HSE06 on r2SCAN+rVV10 geometries gives a free-standing (001) slab of monoclinic (P21/c) Hf$_{0.5}$Zr$_{0.5}$O$_{2}$ with 6 cation layers (4 H$_{2}$O adsorbed on each side of the slab per 27 Å² cell, alternating Hf and Zr cation planes) (remark: this method missed its lab check; some molecules are loosely bound and turn easily; sensitive to the arrangement of H; the k-mesh can miss a band edge) an ionisation energy from the bulk band edge (face with the higher vacuum level) of 7.50 eV and an IP (bulk VBM, lower-vacuum-level side) of 6.04 eV. r2SCAN+rVV10 predicts that a free-standing (100) slab of polar orthorhombic (Pca21) HfO$_{2}$ with 6 cation layers (c is the polar axis, O adatoms bound as peroxide, 1 per 25 Å² on each surface) (remark: not checked against measurements; the k-mesh can miss a band edge) has an ionisation energy I (mean of top and bottom faces) of 7.43 eV, an average electron affinity (EA) of the top and bottom surfaces of 2.88 eV and a computed bandgap energy (counting any surface states) of 4.6 eV.